{"compound": "P42/nmc tetragonal ZrO2:N (3.12% of anion sites) with charge-compensating V_O (1.56% of O sites)", "system": "clamped to the polar phase's (111) plane at -2% biaxial strain, in its own lowest orientation, Zr32O61N2 cell", "method": "r2SCAN+rVV10", "average transverse effective charge Z*_T of Zr [e]": 5.41, "average transverse effective charge Z*_T of O [e]": -2.73, "average transverse effective charge Z*_T of N [e]": -3.37}
{"compound": "monoclinic polymorph of ZrO2 (space group P21/c)", "system": "clamped to the polar phase's (111) plane at +3% biaxial strain, in its own lowest orientation", "method": "r2SCAN+rVV10", "average transverse effective charge Z*_T of Zr [e]": 5.32, "average transverse effective charge Z*_T of O [e]": -2.66}